Computed values

| Crystal | Space group | System | Theory | Remark | Result |
|---|---|---|---|---|---|
| MgLa2InN | P4/mmm | - | BLYP | doubtful: it includes the strain energy of another functional's geometry | energy of formation -0.81 eV/atom |
| SrAu2Te2 | P-3m1 | - | rev-vdW-DF2 | - | shear modulus (Hill average) 15.04 GPa; Young's modulus (Hill average) 39.91 GPa; elastic constant C11 105.5 GPa; elastic constant C12 55.53 GPa; elastic constant C13 21.30 GPa; elastic constant C33 29.24 GPa |
| ZnSnF6 | Fm-3m | - | r2SCAN | doubtful | hole mass (harmonic mean over directions) 1.235 m_e |
| ZnCdAs2O7 | Cc | - | MACE-MPA-0 (machine-learned potential) | - | volume 13.6 Å³/atom |
| Ba2CuSe3 | Immm | - | PBEsol | - | volume 29.0 Å³/atom |
| Pb4Se2STe | Cm | under uniaxial strain of -1% in the [001] direction | r2SCAN | - | volume 29.9 Å³/atom |
| Cd4MgBeS2Se4 | Cm | - | SCAN+rVV10 | - | theoretical band gap 1.38 eV |
| CdSn2ZnO4 | Pm | - | optB88-vdW | - | theoretical band gap 0.63 eV |